Computed values

Al8SbAs7 (space group F-43m), Hf on Al's site, an ordered alloy, on the 16e site with 4 As neighbours at a mean 2.48 Å
functional: DD-RSH-CAM
dNN(Hf–As) at q = +1: 2.60 angstrom
off-center displacement of Hf (charge state +1): 0.05 angstrom
dNN(Hf–As) at q = 0: 2.61 angstrom
off-center displacement of Hf (charge state 0): 0.04 angstrom